{"formula": "bare (110) face of molybdenum", "case": "reaction SiMe2(nOct)(NMe2) → C12H28NSi* + H* (by C-H scission; SiMe2(nOct)(NMe2) = (dimethylamino)dimethyl(octyl)silane), simulation cell cross-section 1.54 nm²", "xc": "r²SCAN+rVV10", "remark": "crowded by its periodic images", "Bader charge of the reacting Mo atom at the transition state [e]": 0.23, "Bader charge of the reacting C atom at the transition state [e]": -1.02, "Bader charge of the reacting H atom at the transition state [e]": -0.17}